Task: estimate the r²SCAN+rVV10//rev-vdW-DF2 result for the surface reaction SiH2I2_ad → SiH2I_ad + I_ad on Si-terminated NbSi2(10-12) in the presence of 9.1 coadsorbed Cl per nm² (1.53 nm² cell) (remark: the same calculation in rev-vdW-DF2 missed its lab check on clean surfaces' barriers; the surface itself rearranges; the layer rearranges into a lower form than its reference; it may split as it lands; the layer has a lower arrangement that the search missed; counts from the reactant's rearranged layer; the top may be too high, as its layer is in a higher form than the reactant's; the search may have missed a lower arrangement of the layer; may include a further rebuilding of the surface).
Answer: activation barrier relative to the adsorbed reactant 3.19 eV

Q: What does optB88-vdW//rev-vdW-DF2 give for the H-loss step SiH3I* → SiH2I* + H* on the ScSi(010) slab (Sc/Si-terminated, bulk cell edges c < a < b) (remark: the same calculation in rev-vdW-DF2 missed its lab check; a pose with a barely broken bond is lower; the path may rise further; the barrier may be far too high, as the path may not begin at the reactant's lowest pose; it probably has a faster way to split; only an estimate, as no saddle converged)?
A: The activation barrier relative to the adsorbed reactant is 1.15 eV.